DFT results

Sc3.875As0.125C3 in I-43d, No. 220, substitutionally disordered alloy
functional: r²SCAN
mean nearest-neighbour Sc–C distance: 2.26 Å
mean nearest-neighbour As–C distance: 2.03 Å

(In0.104Ga0.896)2O3 in R-3c, No. 167, substitutionally disordered alloy
functional: r²SCAN
mean nearest-neighbour In–O distance: 2.14 Å
mean nearest-neighbour Ga–O distance: 2.01 Å

Sn0.119Ti0.881O2 in P42/mnm, No. 136, substitutionally disordered alloy
functional: r²SCAN
mean nearest-neighbour Sn–O distance: 2.04 Å
mean nearest-neighbour Ti–O distance: 1.97 Å

CuAl0.733Rh0.267O2 in R-3m, No. 166, substitutionally disordered alloy
functional: r²SCAN
mean nearest-neighbour Al–O distance: 1.91 Å
mean nearest-neighbour Rh–O distance: 2.04 Å

Ba2.238Ca0.762SnO in Pm-3m, No. 221, substitutionally disordered alloy
functional: r2SCAN+rVV10
remark: HSE06's gap comes out narrower than the semilocal one, so one of them is wrong
mean nearest-neighbour Ba–O distance: 2.73 Å
mean nearest-neighbour Ca–O distance: 2.45 Å

YTi0.5Cr0.5O3 in Pnma, random alloy
functional: r2SCAN+U
mean nearest-neighbour Ti–O distance: 2.04 Å
mean nearest-neighbour Cr–O distance: 2.00 Å

Sc0.125Y0.875VO4 in I41/amd, No. 141, substitutionally disordered alloy
functional: r²SCAN
mean nearest-neighbour Sc–O distance: 2.28 Å
mean nearest-neighbour Y–O distance: 2.36 Å

Nb3Sn0.75Rh0.25 in Pm-3n, No. 223, substitutionally disordered alloy
functional: r²SCAN
mean nearest-neighbour Nb–Sn distance: 2.96 Å
mean nearest-neighbour Nb–Rh distance: 2.90 Å

Ni3Si0.5Sn0.5 in Pm-3m, random alloy
functional: r²SCAN
mean nearest-neighbour Ni–Si distance: 2.48 Å
mean nearest-neighbour Ni–Sn distance: 2.59 Å

Pt(Te0.24S0.76)2 in P-3m1, No. 164, substitutionally disordered alloy
functional: r2SCAN+rVV10
mean nearest-neighbour Pt–Te distance: 2.63 Å
mean nearest-neighbour Pt–S distance: 2.41 Å

Al0.933Ru0.067As in F-43m, No. 216, substitutionally disordered alloy
functional: r²SCAN
mean nearest-neighbour Al–As distance: 2.46 Å
mean nearest-neighbour Ru–As distance: 2.38 Å

Mo0.5Cr0.5P4 in C2/c, random alloy
functional: r²SCAN
mean nearest-neighbour Mo–P distance: 2.43 Å
mean nearest-neighbour Cr–P distance: 2.37 Å